First-principles data

- O vacancy with added F near the interface of SiO2 on the polar faces of 4H-SiC (model 3), 0.8 Å into the amorphous SiO2 from interface 1, the Si face, (0001), of 4H-SiC against SiO2: HSE06 (remark: one site in one model; the passivant doesn't stay bonded at the defect; this method missed its lab check) ε(0/-1) − E_VBM, 4H-SiC 2.26 eV